Computed values

Within ωB97M-V//ωB97X-D3(BJ), the gas-phase dissociative ionization e⁻ + RuFCl → RuF + Cl⁺ + 2 e⁻ (remark: not checked against measurements) is found to have a thermochemical threshold energy at 0 K of 17.10 eV.